CdCrF6 in R-3, #148, silver substitutional on cadmium (AgCd), 1 in 4 | LDA+U | total magnetic moment per cell: 7 Bohr magnetons | largest on-site spin moment: 1.909 Bohr magnetons
wolframite-type ScTaO4, silver substitutional on scandium (AgSc), 12.5% Ag | DFT (PBEsol) | total magnetic moment per cell: 2 Bohr magnetons | largest on-site spin moment: 0.751 Bohr magnetons